First-principles data

CaHfF6 (Fm-3m) | r²SCAN | atomic volume: 19.2 A^3/atom
Cu$_2$CaP$_2$ (I4/mmm, #139) | r²SCAN (remark: without LO-TO splitting) | highest phonon wavenumber at q = 0 (without LO–TO splitting): 374 cm⁻¹
Au$_4$AgMg$_2$ (I4/mmm, #139) | HSEsol | DOS within ~0.2 eV of E$_F$: 0.281 states/eV per atom
ZrHf$_2$CN$_2$ (I4/mmm, #139) | SCAN | atomic volume: 11.9 A^3/atom
ordered In$_{0.25}$Ga$_{0.75}$P$_{0.5}$As$_{0.5}$ (R3m, #160) | GGA-PBEsol | calculated lowest direct band-gap energy E$_{dir}$: 0.166 eV
B20 NiSi (P213) | TASK | calculated band gap E$_g$: 0.00 eV; vs experiment: NiSi (Pnma): band gap 0 eV (metallic, no gap)
ZrSe2 (P21/m) | PET-OMAD-S (machine-learned potential) | atomic volume: 22.3 A^3/atom
Sc$_2$BN$_3$ (C2/m, #12) | r2SCAN+D3(BJ)-ATM | DOS within ~0.4 eV of E$_F$: 0.124 states/eV per atom